Simulation summary

crystal	space group	system	experiment	theory	formation energy [eV per atom]
BaLu2O4 (barium lutetium oxide)	#62	-	-	r2SCAN+rVV10	-3.65
NaMgAs	P4/nmm	-	-	r2SCAN+rVV10	-0.79
β-Al3Dy	-	-	-	PBEsol	-0.45
Hf2ZrN2 (hafnium zirconium nitride)	#166	-	-	r2SCAN+rVV10	-1.68
B2 MgLi	-	-	-	r2SCAN	-0.05
ZnZr8N4 (zinc zirconium nitride)	#87	-	-	PBEsol	-1.25
ordered Cd0.5Zn0.5Te	#122	-	-	r2SCANh	-0.61
Y3ThSb4	Cmmm	-	-	r2SCAN+rVV10	-1.34
Sc11Ga20OsO48 (scandium gallium osmium oxide)	#1	-	-	r2SCAN	-2.58
OsNb15N20 (osmium niobium nitride)	#8	-	-	r2SCAN	-1.10
MgCdZn2O4 (magnesium cadmium zinc oxide)	#31	-	-	HSE06	-1.70
Gd2MgCo2	Cmmm	-	-	r2SCAN	-0.09
intermetallic YMg4Ga2	#65	-	-	r2SCAN	-0.30
ScMoO2	P21/m	no spin	-	r2SCAN	-2.60
ZnInAlS4 (zinc indium aluminum sulfide)	#11	-	-	r2SCAN+rVV10	-1.01
intermetallic HfZn	#221	-	-	r2SCAN	-0.23
Li24CrNb7O32 (lithium chromium niobium oxide)	#8	-	-	r2SCAN	-2.56
Ga31RuSb24As8	#8	-	-	r2SCAN+rVV10	-0.22
Cr4Al3ZnMg4S16	#10	-	-	HSE06	-1.18
intermetallic Zr4Co3Ni	#229	-	-	r2SCAN	-0.31
Th2Al2C3 (thorium aluminum carbide)	#58	-	-	r2SCAN	-0.46
pirquitasite (silver zinc tin sulfide)	#82	-	-	HSE06	-0.51
palladium metaarsenate (PdAs2O6)	#162	-	-	HSE06	-1.02
intermetallic HfNiGa	#189	-	-	r2SCAN	-0.68
Sc2CuSi (scandium copper silicide)	#11	-	-	r2SCAN	-0.58
Ag2IrO4	C2/m	-	-	r2SCAN	-0.50
In2Cr3O8 (indium chromium oxide)	#12	-	-	r2SCAN+rVV10	-2.19
LiMnTiO4 (lithium manganese titanium oxide)	#95	-	-	r2SCAN+U	-2.64
Sb2TeCl	#166	-	-	r2SCAN+rVV10	-0.38
Ta2Te3 (tantalum telluride)	#12	-	-	r2SCAN+rVV10	-0.42
CaMgPt2P2	P-3m1	-	-	r2SCAN	-0.99
cesium hexachlorogermanate (Cs2GeCl6)	#225	-	formation enthalpy = -1451 kJ/mol (single crystal, 298 K)	r2SCANh	-1.67